Calculated properties

| Crystal | Space group | Method | Result |
|---|---|---|---|
| Mg<sub>3</sub>Hg<sub>3</sub>S<sub>4</sub>Se<sub>2</sub> | P3m1, trigonal | PET-OMAD-S+D3(BJ) (machine-learned potential) | C<sub>44</sub> 12.17 GPa; ν<sub>H</sub> 0.395; longitudinal sound speed in the polycrystalline material 3.692 km s⁻¹; S-wave velocity of the polycrystalline material 1.539 km s⁻¹; Θ<sub>D</sub> (elastic) 179.2 K |
| TaPt<sub>2</sub> | Immm, orthorhombic | r²SCAN | DOS within ~0.2 eV of E<sub>F</sub> 0.498 states/eV per atom; average band velocity magnitude at E<sub>F</sub> 6.328 10⁵ m/s |
| KNaZn<sub>2</sub>P<sub>2</sub> | P4mm, tetragonal | LDA | lowest optical phonon frequency at Γ (imaginary shown as negative) 100.2 cm⁻¹ |
| CaCu<sub>3</sub>B | P4mm, tetragonal | GGA-PBEsol | DOS within ~0.2 eV of E<sub>F</sub> 0.273 states/eV per atom; VRH shear modulus G 36.50 GPa; VRH-averaged elastic modulus E 98.69 GPa; C<sub>11</sub> 212.7 GPa; C<sub>12</sub> 41.45 GPa; C<sub>13</sub> 70.20 GPa |
| Nb<sub>2</sub>Pd | C2/m, monoclinic | N12 | DOS within ~0.4 eV of E<sub>F</sub> 0.796 states/eV per atom |
| orthorhombic SrCuO<sub>2</sub> | - | GGA-PBEsol | V/N 14.0 Å³/atom |
| CaMg2Se3 | Immm | vdW-DF | V/N 23.9 Å³/atom |
| Fe<sub>7</sub>Mn | Im-3m, cubic | HSE | formation enthalpy 0.05 eV/atom |